First-principles data

[DD-RSH-CAM] rutile germania [P42/mnm, #136], P substituting for O (PO) (remark: an unsure finite-size correction; the host's gap may be too wide; this method missed its lab check): trap level Et − Ev (+7/+5) = 2.22 eV, trap depth Ec − Et (+7/+5) = 2.98 eV
[HISS] rutile titanium dioxide [P42/mnm, #136], Fe substituting for Ti (FeTi), total magnetization (μB): 5 for q = -1, 4 for q = -2 (remark: depends on the cell's size; this method missed its lab check): trap level Et − Ev (-1/-2) = 2.93 eV, trap depth Ec − Et (-1/-2) = 1.23 eV
[DD-r2SCAN] sapphire (aluminum oxide), Hg substituting for Al (HgAl), total magnetization (μB): 1 for q = 0, 0 for q = -1: trap level Et − Ev (0/-1) = 2.65 eV, trap depth Ec − Et (0/-1) = 7.50 eV
[r2SCAN+rVV10 with HSE06 band edges] h-boron nitride [P63/mmc, #194], interstitial As atom (As_i) (remark: a lower state may be missing; an unsure finite-size correction; the host's gap may be too narrow): trap level Et − Ev (-1/-3) = 4.72 eV, trap depth Ec − Et (-1/-3) = 0.80 eV
[DD-r2SCAN] rutile SnO2 [P42/mnm], Ta on Sn's site next to Zn on Sn's site, in its lowest form at each charge (remark: not checked against measurements): trap level Et − Ev (0/-1) = 1.56 eV, d(ET − EV)/dp, 0/-1 level = -3 meV/GPa, pressure coefficient of the depth of the (0/-1) charge transition level below the conduction band edge = 57 meV/GPa
[HISS] CuAu-I ordered In0.5Ga0.5As, Au substituting for Ga (AuGa), total magnetization (μB): 0 for q = 0, 1 for q = -1 (remark: the spin is unsure; this method missed its lab check): trap level Et − Ev (0/-1) = 0.35 eV, trap depth Ec − Et (0/-1) = 0.60 eV
[DFT (r2SCAN)] β-Si3N4 [P63/m], Al on Si's site next to C on Si's site, in its lowest form at each charge (remark: its two charges lie on unlike sites or axes; not checked against measurements): trap level Et − Ev (0/-1) = 0.88 eV, d(ET − EV)/dp, 0/-1 level = -37 meV/GPa, pressure coefficient of the depth of the (0/-1) charge transition level below the conduction band edge = 51 meV/GPa
[hybrid DFT (HSE06)] monoclinic IGZO [P2/m, #10], O–W defect pair (O_i–W_In), ordered cation arrangement, at the In site with 6 O nearest neighbours, mean distance 2.19 Å, net magnetization 0 μB in charge state +1 and 1 μB in charge state 0, metastable structure in charge state +1: trap level Et − Ev (+1/0) = 2.75 eV, trap depth Ec − Et (+1/0) = 0.27 eV
[HISS] cubic Y2O3 [Ia-3], Mn on Y's site, on the Y site with 6 O neighbours at a mean 2.28 Å, net spin 4 μB at charge +2 and 3 μB at charge +1 (remark: the same atoms are lower as another defect; the host itself traps this carrier about as well; this method missed its lab check): trap level Et − Ev (+2/+1) = 0.60 eV, trap depth Ec − Et (+2/+1) = 5.82 eV
[hybrid DFT (HSE06)] hexagonal lanthana, Sb substituting for La (SbLa), total spin moment of 1 μB in the -1 charge state and 0 μB in the -2 charge state, with a metastable structure in the -2 charge state (remark: one charge is never the lowest (negative U)): trap level Et − Ev (-1/-2) = 3.71 eV, trap depth Ec − Et (-1/-2) = 1.53 eV
[DFT (r2SCAN)] sinoite (disilicon dinitride oxide), P–C defect pair (PSi–CN), lowest-energy structure taken separately for each charge (remark: its two charges lie on unlike sites or axes; not checked against measurements): trap level Et − Ev (+1/0) = 0.83 eV, d(ET − EV)/dp, +1/0 level = 12 meV/GPa, pressure coefficient of the depth of the (+1/0) charge transition level below the conduction band edge = 54 meV/GPa
[DFT (r2SCAN)] zinc telluride, Ni substituting for Zn (NiZn), total magnetization (μB): 2 for q = 0, 1 for q = -1 (remark: this method missed its lab check): trap level Et − Ev (0/-1) = 0.89 eV, trap depth Ec − Et (0/-1) = 0.91 eV
[HISS] alpha-quartz SiO2 [P3221], F on O's site next to Hf on Si's site, net spin 1 μB at charge 0 and 0 μB at charge -1, in a metastable form at charge -1 (remark: it has rearranged away from the named sites; one charge is never the lowest (negative U); this method missed its lab check): trap level Et − Ev (0/-1) = 5.34 eV, trap depth Ec − Et (0/-1) = 3.64 eV
[DD-r2SCAN] gallium arsenide, vacancy–N defect pair (VAs–NAs), total magnetization (μB): 0 for q = +3, 1 for q = +2 (remark: one charge is never the lowest (negative U)): trap level Et − Ev (+3/+2) = 0.22 eV, trap depth Ec − Et (+3/+2) = 1.12 eV
[DFT (r2SCAN)] single Ge impurity in organosilicate low-k glass (SiCOH) with one methyl group for each three Si, lowest-energy site per supercell, averaged over supercells (remark: not checked against measurements; the glass is a bond-switching model): trap level Et − Ev (+2/+1) = 1.83 eV, trap level Et − Ev (+1/0) = 2.00 eV
[DFT (r2SCAN)] interstitial Mg in a-C:H (36 at.% H), lowest-energy site per supercell, averaged over supercells (remark: not checked against measurements; the glass is a bond-switching model; charge or spin leaves the guest in some cells): trap level Et − Ev (+1/0) = 0.73 eV
[hybrid DFT (HSE06)] cubic STO, Pb substituting for Ti (PbTi) (remark: spin-orbit coupling matters here, and is left out; a charge may not be stable; the host's gap is unsure): trap level Et − Ev (0/-2) = 3.04 eV, trap depth Ec − Et (0/-2) = 0.29 eV
[hybrid DFT (HSE06)] diamond cubic Si [Fd-3m], As on Si's site next to interstitial Cl, net spin 1 μB at charge +1 and 0 μB at charge 0, in a metastable form at charge +1 (remark: it has rearranged away from the named sites; one charge is never the lowest (negative U)): trap level Et − Ev (+1/0) = 0.18 eV, trap depth Ec − Et (+1/0) = 0.96 eV
[r2SCAN with HSE06 band edges] zinc-blende AlP [F-43m], Rh on Al's site (remark: less sure for a partly filled d or f shell): trap level Et − Ev (0/-1) = 1.67 eV, trap depth Ec − Et (0/-1) = 0.61 eV
[DD-RSH-CAM] ferroelectric lithium niobate [R3c, #161], Ca substituting for Nb (CaNb): trap level Et − Ev (+1/-3) = 2.50 eV, trap depth Ec − Et (+1/-3) = 3.69 eV
[HISS] wurtzite AlN [P63mc], Zn on Al's site next to a vacancy of Al, net spin 2 μB at charge -2 and 1 μB at charge -3, in a metastable form at charge -3 (remark: the pair isn't bound at some charges; this method missed its lab check): trap level Et − Ev (-2/-3) = 3.47 eV, trap depth Ec − Et (-2/-3) = 3.14 eV
[hybrid DFT (HSE06)] ordered Hf0.5Zr0.5O2 [Pc, #7], Ge substituting for Hf (GeHf), total magnetization (μB): 1 for q = +1, 0 for q = 0 (remark: the host itself traps this carrier about as well): trap level Et − Ev (+1/0) = 0.68 eV, trap depth Ec − Et (+1/0) = 4.94 eV
[r2SCAN with HSE06 band edges] MgZnO2 [Pmc21], interstitial Mo, an ordered alloy (remark: a lower state may be missing; the guest may have taken a host atom's site; less sure for a partly filled d or f shell; an unsure finite-size correction; a charge may not be stable; the host's gap may be too narrow): trap level Et − Ev (+4/+3) = 1.87 eV, trap depth Ec − Et (+4/+3) = 2.00 eV
[r2SCAN+rVV10 with HSE06 band edges] Al2SbAs [P-4m2], Pb on Al's site, an ordered alloy (remark: spin-orbit coupling matters here, and is left out; this method missed its lab check): trap level Et − Ev (+1/0) = 1.01 eV, trap depth Ec − Et (+1/0) = 0.32 eV
[DD-r2SCAN] m-hafnia, vacancy–W defect pair (VO–WHf), O site with 4 Hf ligands, mean bond length 2.20 Å, net spin moment 2 μB when the charge is 0 and 3 μB when it is -1, metastable geometry at charge -1: trap level Et − Ev (0/-1) = 5.71 eV, trap depth Ec − Et (0/-1) = 0.87 eV
[r2SCAN with HSE06 band edges] orthorhombic silicon carbodiimide nitride [Aea2, #41], Cu substituting for Si (CuSi) (remark: less sure for a partly filled d or f shell; the host's gap may be too narrow; this method missed its lab check): trap level Et − Ev (-1/-2) = 2.65 eV, trap depth Ec − Et (-1/-2) = 3.13 eV
[dielectric-dependent range-separated hybrid r2SCAN] OH on S's site in free-standing monolayer SnS (puckered) (remark: the defect holds the carrier little better than the perfect sheet does; an unsure charge correction; such values missed their lab check): trap level Et − Ev (-1/-2) = 3.12 eV, trap depth Ec − Et (-1/-2) = -0.03 eV, (-1/-2) transition level referenced to vacuum = -2.55 eV
[DD-RSH-CAM] zircon (ZrSiO4), Re substituting for Si (ReSi) (remark: spin-orbit coupling matters here, and is left out; less sure for a partly filled d or f shell; an unsure finite-size correction; the carriers may be the host's own; a charge may not be stable): trap level Et − Ev (-3/-5) = 6.95 eV, trap depth Ec − Et (-3/-5) = 1.04 eV
[G0W0@r2SCAN + r2SCAN relaxation energies] zinc-blende BP [F-43m], K on B's site (remark: not converged with the cell's size; a charge may not be stable; not checked against measurements): trap level Et − Ev (-1/-2) = 1.95 eV
[hybrid DFT (HSE06)] free-standing 2H-MoSe2 ML with Mn at one Mo site and an H atom adsorbed beside it (remark: the same atoms are lower as another defect; such values missed their lab check): trap level Et − Ev (+1/0) = 0.50 eV, trap depth Ec − Et (+1/0) = 1.47 eV, (+1/0) transition level referenced to vacuum = -5.22 eV, trap level Et − Ev (0/-1) = 1.27 eV, trap depth Ec − Et (0/-1) = 0.70 eV, (0/-1) transition level referenced to vacuum = -4.45 eV
[DFT (r2SCAN)] oxygen interstitial (O_i) in a-In-Ga-Zn-O with In:Ga:Zn = 2:3:1, site that relaxes to a peroxide ion in charge state 0, with one O bonded to Ga at 1.90 Å and In at 2.16 Å and the second O to Ga at 1.94 Å and Zn at 2.18 Å (remark: a learned potential made the glass; not checked against measurements, and a related check on crystals missed; one site in one model; includes a lasting rearrangement of the glass): trap level Et − Ev (0/-2) = 0.26 eV
[hybrid DFT (HSE06)] 4H-silicon carbide, B–Al defect pair (BSi–AlSi), lowest-energy structure taken separately for each charge (remark: the pair may not be bound; its two charges lie on unlike sites or axes; not checked against measurements): trap level Et − Ev (-1/-2) = 1.02 eV, d(ET − EV)/dp, -1/-2 level = -15 meV/GPa, pressure coefficient of the depth of the (-1/-2) charge transition level below the conduction band edge = 17 meV/GPa